Calculated properties

C$_{2}$H$_{4}$ on the 2×1 Si(100) surface, each dimer half OH- and half H-terminated, with the OH ends all on one side of the row (coverage 0.85 per nm², reacted: 2 of its C on 1 Si, inserted into a surface bond, and in the surface 1 Si-Si bond opened) was studied in rev-vdW-DF2//r²SCAN+rVV10 (remark: not checked against measurements; other products may be lower), where its ΔE$_{ads}$, reactive, from the gas phase (exothermic < 0) equals -1.20 eV.